{"compound": "the second transition state in the aqueous cleavage of the Ga-O bond of Ga(OH)2(H2O)-OIn(OH)2(H2O) (a cluster model of an oxide of In, Ga, Zn or Sn, such as IGZO or ITO) by HF with H3O⁺", "system": "3 further explicit waters, etchant at 1 mol/L, its parts already together, a path on which the metal first binds the new group; at this point: H transfer", "method": "ωB97M-V/SMD//B3LYP-D4", "Wiberg index of the scissile Ga–O bond to the leaving group": 0.28, "IAO atomic charge at the Ga centre [e]": 1.39, "IAO charge on the leaving O [e]": -0.72}
{"compound": "amorphous oxide of In and Zn in the atomic ratio 2:1", "system": "O atom (bonded to 4 In; 2.68 Å from the defect) at an O vacancy holding two H (charge 0; as two H on metals; the missing O was bonded to 4 In; nearest metals In at 2.1 Å, In at 2.2 Å, In at 2.7 Å, In at 3.0 Å and In at 3.5 Å)", "method": "HSE06 on r2SCAN geometries", "remark": "such values missed their lab check; a learned potential made the glass; the structure isn't a minimum in HSE06", "electric quadrupole coupling constant C_Q of the O-17 nucleus [MHz]": -2.44}
{"compound": "the aqueous cleavage of the Si-Br bond of Si(SiH3)3-Br (a cluster model of silicon after a halogen's etch) by water (helped by NH3)", "system": "3 further explicit waters, etchant at 1 mol/L, direct path with no adduct", "method": "ωB97M-V/C-PCM//B3LYP-D4", "remark": "this method missed its lab check; no saddle was found, so a constrained structure stands in for it", "Gibbs free energy of the transition state (Si–O formation, Si–Br cleavage and H transfer) relative to the separated reactants at 25 °C [kJ/mol]": 32.5}
{"compound": "Mg-substituted ZnO in the zinc blende structure, with a Mg cation site fraction of 4.17%", "system": "stress-free, one quasi-random Zn46Mg2O48 cell", "method": "r2SCAN+rVV10", "remark": "the same calculation in HSE06 missed its lab check", "calculated VBM–CBM gap (counting any defect levels) [eV]": 1.21}
{"compound": "fluorinated bixbyite Y2O3(111) with 3.1 F/nm²", "system": "reaction Y* + 3 F* + HCOOH(g) → Y vacancy + YF2(HCOO)(g) + HF(g) at a top Y atom (originally bonded to 3 O and 3 F), 1.94 nm² cell", "method": "r2SCAN+rVV10", "remark": "this method missed its lab check on which materials etch", "overall energy of reaction per atom etched [eV]": 8.33}
{"compound": "stepped Si(001)-(2×1) with nonrebonded SB steps, H-terminated except at the reaction site", "system": "reaction SiH3Cl(g) → SiH3* + Cl* (dissociative adsorption) at two neighbouring atoms of a step's edge (bare Si and bare Si), 4.73 nm² cell", "method": "transition-state theory on r2SCAN+rVV10", "remark": "this method missed its lab check on barriers; a spin crossing wasn't calculated", "log10 of the gas-surface reaction rate in s⁻¹ per free site at a reactant gas pressure of 1 Torr and 400 °C": 0.7, "log10 of the gas-surface reaction rate in s⁻¹ per free site at a reactant gas pressure of 1 Torr and 600 °C": 1.0, "log10 of the gas-surface reaction rate in s⁻¹ per free site at a reactant gas pressure of 1 Torr and 800 °C": 1.3, "log10 of the gas-surface reaction rate in s⁻¹ per free site at a reactant gas pressure of 1 Torr and 1000 °C": 1.4, "log10 of the rate coefficient in s⁻¹ for crossing the barrier out of the adsorbed state at 400 °C": 9.0, "log10 of the rate coefficient in s⁻¹ for crossing the barrier out of the adsorbed state at 600 °C": 9.6}
{"compound": "hydroxylated monoclinic HfO2(-111), with 2.3 terminal OH and 2.3 bridging OH per nm²", "system": "C atom (in C13H17HfO; bonded to 3 H and O) of the adsorbed product of the step O-H* + Hf(MeCp)2Me(OMe) → O-Hf(MeCp)2(OMe)* + CH4, coverage 0.76 per nm²", "method": "HSE06 ΔSCF on r2SCAN+rVV10 geometries", "remark": "its lab check passed, but had no case like this; the product may have lower forms", "C 1s XPS binding energy referred to the vacuum level of the surface before adsorption and calibrated to a single measured peak [eV]": 291.34}
{"compound": "MgO", "system": "Sr_Mg center, neutral, 1e20 defects/cm³", "method": "r2SCAN + T-matrix and Boltzmann transport", "remark": "this method missed its lab check", "κ_lat at room temperature with the defects modeled as pure mass disorder [W m⁻¹ K⁻¹]": 44.6, "lattice thermal conductivity at room temperature with defect scattering from force-constant changes only [W m⁻¹ K⁻¹]": 42.9}
{"compound": "clean (100) surface of TiN", "system": "reaction Mo(C6H6)2 → C12H11Mo* + H* (by C-H scission, on the surface's metal atoms) at a full inhibitor layer of acetic acid (bound by AcOH → C2H3O2* + ½ H2; 5.6 per nm²), 1.78 nm² cell", "method": "rev-vdW-DF2//r2SCAN+rVV10", "remark": "not checked against measurements; a structure isn't fully relaxed; from a constrained structure, not a true saddle", "ΔE‡ relative to the separated reactants [eV]": 4.31, "shift of the transition-state energy by the inhibitor, inhibited less uninhibited surface, each at its best site [eV]": 3.84}
{"compound": "4H-SiC", "space_group": "P63mc, #186", "system": "C_i-Al_Si associate, 4H polytype, charge 0, spin 1/2, on the quasi-cubic site of Si, about Cs symmetry, nucleus: Si with 4 C at 1.85 to 1.90 Å, 4.54 Å from the atom with the most spin, mean of 2 alike", "method": "r2SCAN on HSE06 geometries", "spin density integrated over the atom's Voronoi cell [electrons]": 0.006}
{"compound": "bare α-Al2O3(0001)", "system": "C atom (bonded to 3 H and Si; C-Si 1.88 Å) of intact adsorbed SiMe2(NMe2)2, coverage 0.73 per nm²", "method": "r2SCAN+rVV10", "remark": "at best metastable, as a reacted form is lower", "C–H bond length [angstrom]": 1.09, "height relative to the topmost heavy atom of the surface before adsorption [angstrom]": 4.7}
{"compound": "α-cristobalite SiO2(101) slab with single (Q3) silanols at a coverage of 4.9 nm⁻²", "system": "N atom (in C6H19AlN3; bonded to H, 2 C and Al; donating an H bond to O) of reacted Al(NMe2)3 (turned into C6H19AlN3 (with H from the slab, on O)), coverage 0.61 per nm²", "method": "r2SCAN on r2SCAN+rVV10 geometries", "remark": "other products may be lower", "Bader effective charge of nitrogen in the ground state [e]": -1.32, "q_Bader(N) with the core hole (hole charge included) [e]": -1.25, "ΔN_Bader of the adsorbate (core-hole state minus ground state, overestimates charge transfer)": 0.08}
{"compound": "single Ru adatom on clean TiC(100)", "method": "transition-state theory on r2SCAN+rVV10", "remark": "this method missed its lab check on barriers", "surface-diffusion hop rate per path, lowest-barrier direction, 25 °C [s⁻¹]": 140000, "surface-diffusion hop rate per path, lowest-barrier direction, 100 °C [s⁻¹]": 4.7e+06, "surface-diffusion hop rate per path, lowest-barrier direction, 250 °C [s⁻¹]": 2.6e+08, "surface-diffusion hop rate per path, lowest-barrier direction, 400 °C [s⁻¹]": 2.4e+09}
{"compound": "CH2NH* → CH2* + NH* on Al/Ir-terminated IrAl(110)", "method": "optB88-vdW//rev-vdW-DF2", "remark": "the same calculation in rev-vdW-DF2 missed its lab check", "activation barrier relative to the adsorbed reactant [eV]": 0.91, "ETS relative to the gas-phase reactant [eV]": -0.68}
{"compound": "CH3CHNCH3 adsorption on Ru/Si-terminated CsCl-type RuSi(110)", "method": "optB88-vdW//rev-vdW-DF2", "remark": "the same calculation in rev-vdW-DF2 missed its lab check", "adsorption energy (negative values indicate binding) [eV]": -1.12, "ΔE_form with CH4, NH3 and H2 gases as the energy reference [eV]": 2.29}
{"compound": "amorphous indium gallium zinc oxide with an atomic ratio of In:Ga:Zn = 1:1:2", "system": "O atom (bonded to 2 In and 3 Zn; to 2 In and 2 Zn without the defect; 3.77 Å from the defect) at interstitial H (charge -1; as H on metal; nearest metals Zn at 1.5 Å, In at 2.0 Å, In at 3.3 Å, Zn at 3.6 Å and In at 3.7 Å)", "method": "r2SCAN", "remark": "such values missed their lab check; a learned potential made the glass; usually not the lowest form at this charge; includes a lasting rearrangement of the glass", "electric quadrupole coupling constant C_Q of the O-17 nucleus [MHz]": 3.45, "quadrupole asymmetry parameter η": 0.41}
{"compound": "clean (111) facet of Cu", "system": "reaction [C2H3O2]* + Hf(NEtMe)4 → NEtMe* + [C2H3O2]Hf(NEtMe)3* (Hf(NEtMe)4 = tetrakis(ethylmethylamido)hafnium) at a full inhibitor layer of acetic acid (bound by AcOH → C2H3O2* + ½ H2; 6.7 per nm²), less one molecule per cell,, 1.48 nm² cell", "method": "r2SCAN+rVV10", "remark": "an unconfirmed saddle", "QTAIM charge of the reacting Cu atom at the transition state [e]": 0.30, "QTAIM charge of the reacting O atom at the transition state [e]": -1.29, "QTAIM charge of the reacting Hf atom at the transition state [e]": 2.49, "QTAIM charge of the reacting N atom at the transition state [e]": -1.17}
{"compound": "ZrO2 (amorphous)", "system": "reaction Zr-O + H2O → Zr-OH + H-O of one molecule with one Zr-O bond, at one 2.02 Å bond picked as typical, with the attacked Zr bonded to 7 O, and the leaving O to 3 Zr at angles of 107° and 145° to the bond", "method": "rev-vdW-DF2 on r2SCAN+rVV10 geometries", "remark": "barely checked against measurements; a learned potential made the glass; other bonds change too; probably about 0.2 eV too low, to judge by coupled cluster on molecules; the search is unsure in glasses with a metal; the attacked bond doesn't fully break", "reaction barrier measured from the free molecule and the empty glass [eV]": 1.53}
{"compound": "hydrogenated amorphous silicon carbonitride (SiCN:H) with 39% H (modelled as Si36N22C28H54)", "system": "reaction Si-N + HCl → Si-Cl + H-N of one molecule with one Si-N bond, at one 1.77 Å bond picked for a low transition state, with the attacked Si bonded to 1 H, 1 N and 2 C, and the leaving N to 1 H and 2 Si at angles of 114° and 121° to the bond", "method": "rev-vdW-DF2 on r2SCAN+rVV10 geometries", "remark": "the same calculation in r2SCAN+rVV10 missed its lab check on reaction energies; the glass is a bond-switching model", "overall reaction energy from the free gas molecule and guest-free glass to the product (negative if downhill) [eV]": -1.50}
{"compound": "cation–anion codoped Pca2₁ Hf0.5Zr0.5O2 (Al on 12.5% of cation sites, F on 6.25% of anion sites)", "system": "stress-free, one quasi-random Hf14Zr14Al4O60F4 cell, single domain, axis 1 the long one and 3 along the polarization as counted from fluorite", "method": "PBEsol", "remark": "not checked against measurements; a more distorted form of the stress-free polar phase is lower", "effective piezoelectric coefficient d33,f of a clamped film along c [pm/V]": -4.43}
{"compound": "gas-phase reaction In(OEt)3 → In(OEt)2 + OEt", "method": "PBE0-D3(BJ)", "d(In-O) to the leaving ligand in the reactant [angstrom]": 1.979, "summed Wiberg-Mayer bond order to the departing ligand": 0.78, "relaxed bond stiffness (inverse compliance) of the bond being cleaved [N/m]": 288, "q_Bader(LG), reactant (LG = leaving group) [e]": -0.61, "bond snapping energy (electronic, unrelaxed fragments) [kJ/mol]": 294}
{"compound": "Ta", "space_group": "P42/mnm, #136", "system": "Ru diffusing interstitially", "method": "optB86b-vdW on r2SCAN geometries", "remark": "not checked against measurements; activation energies built on it missed their lab check", "migration energy along [001] [eV]": 1.22, "migration energy for three-dimensional diffusion [eV]": 1.30}
{"compound": "a-InGaZnO4", "system": "O atom (bonded to 1 In, 1 Ga and 2 Zn at 1.97 to 2.16 Å), defect-free, quenched sample 7", "method": "r2SCAN", "remark": "such values missed their lab check; a learned potential made the glass", "electric quadrupole coupling constant C_Q of the O-17 nucleus [MHz]": -1.91, "quadrupole asymmetry parameter η": 0.64}
{"compound": "two-atom system of uncharged Br and Hf in free space", "system": "lowest electronic state found, classical scattering by the repulsive part of the potential, by centre-of-mass energy", "method": "scalar-relativistic CCSD(T)", "remark": "not checked against measurements; less sure, as one determinant describes the pair poorly", "momentum transfer cross-section σmt at a collision energy of 100 eV [Å²]": 4.96, "momentum transfer cross-section σmt at a collision energy of 300 eV [Å²]": 3.12, "momentum transfer cross-section σmt at a collision energy of 1000 eV [Å²]": 1.74}
{"compound": "an adlayer of OH on Si-terminated C54-TiSi2(111)", "system": "1.36 nm² cell", "method": "rev-vdW-DF2", "remark": "not checked against measurements", "average formation energy per adsorbed species at 0.7 per square nanometre, relative to H2O and H2 in the gas phase [eV]": -0.84}
{"compound": "amorphous oxide of In and Zn in the atomic ratio 1:1", "system": "In atom (neighbours O at 2.11, 2.21, 2.22, 2.51 and 2.60 Å; nearest metal Zn at 3.08 Å; 1.88 Å from the defect) with the most spin in its sphere at an O vacancy (charge +1; the missing O was bonded to 4 In; nearest metals In at 1.9 Å, In at 2.2 Å, In at 2.7 Å, In at 2.7 Å and Zn at 3.1 Å)", "method": "r2SCAN", "remark": "not checked against measurements; a learned potential made the glass; it may ionize in a larger cell; this method's Ga and In couplings were 30 to 70% too small in two measured radicals; the isotropic part lacks core polarization; this form is never the stable one in HSE06", "Fermi contact term for ¹¹⁵In [MHz]": 3485, "¹¹⁵In hyperfine interaction along the principal axis of weakest coupling [MHz]": 3432, "intermediate-magnitude principal value of the ¹¹⁵In hyperfine tensor [MHz]": 3434, "largest-magnitude principal value of the ¹¹⁵In hyperfine tensor [MHz]": 3588}
{"compound": "the gas-phase dissociation Zn(CH2tBu)Cl⁻ → Zn(CH2tBu) + Cl⁻", "method": "ωB97M-V//ωB97X-D3(BJ)", "remark": "not checked against measurements", "dissociation energy at 0 K [eV]": 1.36}
{"compound": "clean (0001) facet of Ru", "system": "(tert-butylimido)tris(dimethylamido)tantalum adsorbed, 1.01 nm² cell", "method": "transition-state theory on optB88-vdW//r2SCAN+rVV10", "remark": "not checked against measurements; crowded by its periodic images", "Ea(molecular desorption, 250 °C) in the Arrhenius rate law [eV]": 3.34, "log10 of the molecular desorption rate constant in s⁻¹ at 150 °C": -16.1, "log10 of the molecular desorption rate constant in s⁻¹ at 250 °C": -8.5, "log10 of the molecular desorption rate constant in s⁻¹ at 350 °C": -3.4, "log10 of the molecular desorption rate constant in s⁻¹ at 450 °C": 0.3}
{"compound": "an isolated pair of neutral Rh and Hf atoms", "system": "lowest electronic state found, relative to the separate atoms", "method": "scalar-relativistic PBE0", "remark": "not checked against measurements", "interaction potential at an internuclear distance of 0.35 Å [eV]": 10744.7, "interaction potential at an internuclear distance of 0.4 Å [eV]": 7338.4, "interaction potential at an internuclear distance of 0.45 Å [eV]": 5104.6, "interaction potential at an internuclear distance of 0.5 Å [eV]": 3578.9, "interaction potential at an internuclear distance of 0.6 Å [eV]": 1892.3, "interaction potential at an internuclear distance of 0.7 Å [eV]": 1071.4}
{"compound": "cassiterite (SnO2)", "system": "Hf_Sn center, neutral", "method": "HSE06", "on-site force constant of Hf along the softest direction [eV/Å²]": 17.4, "Hf self-force constant in the principal direction of intermediate stiffness [eV/Å²]": 22.3, "on-site spring constant k_max of hafnium in the direction of greatest stiffness [eV/Å²]": 29.4}
{"compound": "AlAs", "space_group": "F-43m, #216", "system": "(110) antiphase boundary, after sliding sideways from the ideal structure, under 3% compressive strain along the plane's normal, counting the work against that constant stress, repeated every 30 Å", "method": "TASK on r2SCAN geometries", "remark": "not checked against measurements", "calculated BGN [eV]": 0.696, "ΔEv relative to the perfect crystal [eV]": 0.598, "conduction-band-edge shift with respect to the defect-free crystal, ΔE_CBM [eV]": -0.098}
{"compound": "bare Mo(110)", "system": "reaction Mo(PhEt)2 → Mo(PhEt)* + PhEt* (Mo(PhEt)2 = bis(ethylbenzene)molybdenum) at a full inhibitor layer of butanal (bound by butanal → C4H7O* + ½ H2; 5.9 per nm²), less one molecule per cell,, 1.54 nm² cell, gas at 10 Pa", "method": "transition-state theory on r2SCAN+rVV10", "remark": "not checked against measurements; a structure isn't fully relaxed; from a constrained structure, not a true saddle; the inhibitors move aside, over an unknown barrier; with estimated vibrations", "log10 of the first-order pre-exponential factor for reaction of the adsorbed species in s⁻¹ at 250 °C": 13.7, "log10(k/s⁻¹) from the adsorbed state at 250 °C": -63.4}